With r2SCAN+U+rVV10, we obtain for Fe2K2Cl7 in #74 a heat of formation of -1.53 eV/atom. With DFT (r2SCAN), we obtain for Ir9Os3Fe4 in #223 (along: 1 0 0) an ideal tensile strength along ⟨100⟩ of 37.4 GPa and an ε at σ_max in tension of 16 %. Calculations on CuTiTaO5 in P21 with DFT (r2SCAN) yield a calculated E_g of 1.42 eV. With r2SCAN+rVV10, we obtain for TaNb2Te5 in C2/m a heat of formation of -0.50 eV/atom. With DFT (r2SCAN), we obtain for Nb5B2N2 in #65 a compression modulus of 275 GPa. Calculations on LaV3O6 in P212121 with r2SCAN+U (remark: the magnetic order is undecided) yield a maximum local moment m_max of 1.51 μ_B, a magnetic polarization J of 0.00 T and an energy gain of the FM state over the most stable alternative spin configuration of -19 meV per magnetic atom. With r2SCAN+rVV10, we obtain for AlSnO2 in P21/c an atomic volume of 13.7 Å³ per atom. With DFT (r2SCAN), we obtain for VCo4Be20Al5 in I-4 a compression modulus of 153 GPa. Calculations on Sr2In3N2 in I4/mmm with DFT (r2SCAN) yield a density of 6.05 g/cm³, an energy relative to the most stable decomposition products of 103 meV atom⁻¹, a cohesion energy of 3.38 eV/atom and a density of states at the Fermi level of 0.33 per eV per atom. With DFT (r2SCAN), we obtain for SrAgNbO4 in P1 a density of 5.75 g/cm³, an energy relative to the most stable decomposition products of 18 meV atom⁻¹ and a cohesion energy of 5.74 eV/atom. With r2SCAN+U, we obtain for GaFe3Ni2Mg3O11 in #160 a compression modulus of 102 GPa. Calculations on Fe2Co3Sb in P-3m1 with DFT (r2SCAN) yield a calculated E_g of 0.00 eV. Calculations on ZnNa2H2O in #36 with G0W0 from HSE06 yield a lowest direct HSE06+G0W0 bandgap of 5.86 eV and a minimum direct gap minus fundamental gap (G0W0 on HSE06) of 0.07 eV. With r2SCAN+rVV10, we obtain for Au5SbS4 in #2 a heat of formation of -0.07 eV/atom. With DFT (r2SCAN), we obtain for IrCo2Sb in #119 a density of 13.05 g/cm³, an energy relative to the most stable decomposition products of 296 meV atom⁻¹, a cohesion energy of 4.65 eV/atom and a density of states at the Fermi level of 0.56 per eV per atom. Calculations on Bi2NbSb in #12 with r2SCAN+rVV10 yield an atomic volume of 26.9 Å³ per atom.